First-principles data

Formula	Symmetry	System	Functional	Remark	Result
Be17Hf2	R-3m	Ti substituting for Hf, 1 in 4	rVV10	-	mean density of states in a window of roughly ±0.4 eV centred on EF 0.168 states/eV per atom
orthorhombic CoScH3	Cmcm	neutral Sc vacancy defect (VSc), 40-atom cell	DFT-PBEsol	doubtful: the average over energy may be far from the value at the Fermi level itself, and can even change the other way	mean density of states in a window of roughly ±0.4 eV centred on EF 0.263 states/eV per atom
tetragonal titanium disulphide	I41/amd	Au-for-Ti substitution (AuTi), 1 in 8	DFT-PBEsol	-	substitutional energy 5.21 eV
orthorhombic V2TiC2	Immm	-	DFT-PBEsol	-	formation enthalpy -0.71 eV per atom
trigonal SnHf2Pb3O9	P3m1	S-for-O substitution (SO) (site 2 of 3), 1 in 18	DFT-r2SCAN	-	unit-cell edge length a 5.885 Å; lattice constant c 7.262 Å; doped-site bond distance d_avg, averaged over the 2 nearest neighbours 2.548 Å; relative variation of the volume per atom 3.109 %
Y8Ti	I4/mmm	(101) surface, 8.8 Å film	DFT-r2SCAN	-	surface energy per unit area 1.04 J/m²
triclinic Zr2Hf3S6Te4	P1	-	r2SCAN+D3(BJ)	-	unit-cell edge length a 3.732 Å; b-axis lattice constant 9.390 Å; lattice constant c 11.69 Å
monoclinic ZnLiKTe2	C2/m	-	DFT-HSE06	-	calculated band gap 2.38 eV
tetragonal Sn2Zr3Sc	P-4m2	neutral interstitial C (C_i), 24-atom cell, from the pure elements	DFT-PBEsol	-	E_form -0.74 eV
Tl2Se5	-	(010) film, about 12 Å thick, with S for the outermost Se	DFT-r2SCAN	-	electron affinity (EA) 4.53 eV
orthorhombic scandium orthotantalate	Pmn21	-	DFT-PBEsol	-	bulk modulus 112 GPa
Na2ScTlCl6	R3	neutral Sc-on-Tl antisite, 40-atom cell	mBEEF	-	calculated largest eigenvalue gap in the neighborhood of the Fermi level 3.560 eV; calculated energy of the lowest unoccupied state relative to the highest occupied state 0.000 eV
AgCu9	P4/mmm	(101) surface, 10.2 Å film	DFT-PBEsol	-	mean density of states in a window of roughly ±0.2 eV centred on EF 0.328 states/eV per atom
Y4ScAs5	I4/m	Hf substituting for Sc, 1 in 4	DFT-PBEsol	-	mean density of states in a window of roughly ±0.4 eV centred on EF 0.142 states/eV per atom
trigonal VMnCsCl6	P312	(11-20) surface plane, 9.5 Å film	DFT-r2SCAN	doubtful: the reference from which the result counts may be unsound	surface energy per unit area 0.14 J/m²
MoNiB2	P21/m	neutral C interstitial, 32-atom cell	DFT-r2SCAN	-	max. displacement of host atoms 0.235 Å
Hf2NiZnN	P4/nmm	-	MACE-MPA-0 (machine-learned potential)	-	lowest ω_opt(Γ) (< 0 if imaginary) 66.65 1/cm
monoclinic Al6Cu6Ti	C2/m	neutral interstitial C (C_i), 26-atom cell	DFT-HSE06	-	mean density of states in a window of roughly ±0.4 eV centred on EF 0.244 states/eV per atom
PdAuIn2	P-3m1	(10-10) surface, 14.5 Å film	BLYP	doubtful: it includes the strain energy of another functional's geometry	surface energy per unit area 0.48 J/m²
orthorhombic In6Zr5Y	Immm	(001) surface plane, 13.4 Å film	DFT-PBEsol	-	surface energy per unit area 1.45 J/m²
GaAl6P3As4	C2/m	Zn substituting for Al (next to 5 As and 1 P), 1 in 18	DFT (LDA)	-	mean density of states in a window of roughly ±0.4 eV centred on EF 0.393 states/eV per atom
orthorhombic HgBa2Sb2	Cmc21	-	DFT-r2SCAN	-	calculated minimum direct energy gap 0.295 eV
tetragonal chromous bromide	P42/mnm	(001) surface plane, 7.5 Å film	PBEsol+U	-	ionization potential (IP) 6.08 eV
tetragonal RbO8	P4/mmm	neutral O self-interstitial (O_i), 36-atom cell	r2SCAN+D4	-	mean density of states in a window of roughly ±0.4 eV centred on EF 0.602 states/eV per atom
triclinic magnesium disulfate	P-1	vanadium-for-S substitution (4-fold site), 1 in 8	GW (G0W0 from r2SCAN)	doubtful	calculated largest eigenvalue gap in the neighborhood of the Fermi level 3.689 eV
monoclinic Sn2Pb3SeTe4	Cm	-	vdW-DF	-	calculated largest eigenvalue gap in the neighborhood of the Fermi level 0.508 eV; calculated energy of the lowest unoccupied state relative to the highest occupied state 0.508 eV
monoclinic Sn2Ge2STe3	Pm	-	rev-vdW-DF2	-	electron effective mass m* 0.18 m_0
rhombohedral WIn6O12	R-3	N-for-O substitution (NO) (4-fold site), 8.33% N	DFT-r2SCAN	-	unit-cell edge length a 9.534 Å; lattice constant c 9.078 Å; doped-site bond distance d_avg, averaged over the 4 nearest neighbours 2.255 Å; relative variation of the volume per atom 1.386 %
monoclinic PtSn4S9Se	Cm	-	r2SCAN+D3(BJ)	-	unit-cell edge length a 22.20 Å; b-axis lattice constant 3.658 Å; lattice constant c 8.659 Å; conventional unit cell angle β 105.1 degrees
orthorhombic Al2GaInP4	P2221	Se-for-P substitution (SeP) (next to 4 Al), 1 in 16	DFT-HSE06	doubtful: it includes the strain energy of another functional's geometry	substitutional energy 0.83 eV
rhombohedral Ti2MgC	R-3m	neutral Mg on the Ti site (MgTi), 28-atom cell, from the pure elements	mBEEF	doubtful: it includes the strain energy of another functional's geometry	E_form 1.66 eV
tetragonal Zn5S4Te	I-4	(100) surface plane, 8.7 Å film	r2SCAN+D3(BJ)	-	electron affinity (EA) 3.66 eV